We ran r²SCAN on an In atom (bonded to 6 O at 2.08 to 2.43 Å) in indium zinc oxide (amorphous, 2 In per 1 Zn) (quenched structure 4, no defects) (remark: such values missed their lab check, which had only other elements; a learned potential made the glass) and found that its C_Q (e²qQ/h) of ¹¹⁵In is -273 MHz and its asymmetry parameter η of the electric field gradient tensor is 0.83.